First-principles data

AgAl3P2Te2 [P-4m2] was studied in DFT-HSE06, where its calculated direct gap Eg,dir equals 1.529 eV.

Al₄BNP₄ [R3m] was studied in DFT-HSE06, where its calculated direct gap Eg,dir equals 1.242 eV.

TlNbO4 [P2/c] was studied in DFT-HSE06, where its calculated direct gap Eg,dir equals 3.789 eV.

Within DFT-r2SCAN, AlB5P5As [Pm] (+1% uniaxial strain along [010]) is found to have a calculated direct gap Eg,dir of 0.383 eV.

wurtzite ZnSe [P63mc] (+1% biaxial strain in the (11-20) plane) was studied in DFT-HSE06, where its calculated direct gap Eg,dir equals 2.343 eV. In experiments on unstrained ZnSe (wurtzite, P63mc), the band gap is 2.8 eV.

Na₂ScO₆I [R3̄] was studied in DD-r²SCANH, where its calculated direct gap Eg,dir equals 5.964 eV.

ZnN₆ (zinc nitride) [P2₁/c] (-1.5% axial strain in the [010] direction) was studied in HSE06+D3(BJ), where its calculated direct gap Eg,dir equals 5.403 eV.

Within DFT-PBEsol, 4H-silicon carbide [P6₃mc] is found to have a calculated direct gap Eg,dir of 3.234 eV. Measurements on SiC (cubic, F-43m) find a smallest direct gap of 6.0 eV (300 K).